HSE06 (partly with r²SCAN force constants) + T-matrix and Boltzmann transport gives substitutional fluorine on the oxygen site (FO) in rhombohedral ZnInGaO4 (R3m) (ordered model, O site with 1 Ga and 3 Zn neighbors, q = +1, defect density 1e20 cm⁻³, without phonon-carrier scattering) (remark: the same calculation in r2SCAN missed its lab check on dopants that give free carriers; the defect's scattering is probably a little low; the real, disordered material conducts heat much less well) a lattice thermal conductivity perpendicular to the c axis at 300 K of 24.5 W/m·K and a κL ∥ c at 300 K of 16.9 W/m·K.